Computed values

According to LAK on r²SCAN geometries, the O atom (of those within 4 Å) whose 1s level changes most at interstitial H (charge -1) in amorphous indium gallium oxide with an atomic In:Ga ratio of 2:1 (remark: such values missed their lab check; a learned potential made the glass; some sites aren't minima in HSE06; some sites include a lasting rearrangement of the glass; most sites probably have a lower form) has a ¹⁷O NQCC magnitude abs(C_Q), averaged over the 6 sites where it is bonded to 3 In of 5.25 MHz, an average magnitude of C_Q = e²qQ/h for ¹⁷O over the 6 sites with a bonding environment of 3 In and 1 Ga of 2.21 MHz and a ¹⁷O NQCC magnitude abs(C_Q), averaged over the 4 sites where it is bonded to 4 In of 2.66 MHz.
According to LAK on r²SCAN geometries, a hydroxyl's O at interstitial H (charge +1) in a-InGaZnO (In:Ga:Zn = 1:4:1) (remark: such values missed their lab check; a learned potential made the glass; some sites include a lasting rearrangement of the glass) has an average magnitude of C_Q = e²qQ/h for ¹⁷O over the 6 sites with a bonding environment of 1 In and 1 Ga of 6.83 MHz, an average magnitude of C_Q = e²qQ/h for ¹⁷O over the 3 sites with a bonding environment of 1 In and 2 Ga of 3.98 MHz and an average absolute quadrupolar coupling constant C_Q of O-17, 4 sites bonded to 1 In, 1 Ga and 1 Zn of 5.50 MHz.